{"formula": "low-density a-InGaZnO4 model with ρ = 5.53 g·cm⁻³", "case": "O atom (bonded to 1 In and 2 Ga; 3.84 Å from the defect) at interstitial H (charge -1; as a hydroxyl; nearest metals Zn at 2.3 Å, In at 2.6 Å, Zn at 2.9 Å, In at 2.9 Å and Ga at 2.9 Å)", "xc": "HSE06 on r2SCAN geometries", "remark": "such values missed their lab check; a learned potential made the glass; metals trap two of the electrons, and in HSE06 such forms are almost never as stable as charge +1", "¹⁷O C_Q [MHz]": 6.32}
{"formula": "GeCl4 on amorphous SiO2 with 4.1 OH/nm²", "case": "non-dissociative adsorption, θ = 0.69 nm⁻²", "xc": "r2SCAN+rVV10", "remark": "one small patch, and a learned potential made the glass; the surface is metastable, as it has a lower form", "O-H(surf)···Cl hydrogen bond length (shortest, H···Cl) [Å]": 2.42, "largest Δr(Ge–Cl) upon adsorption [Å]": 0.026}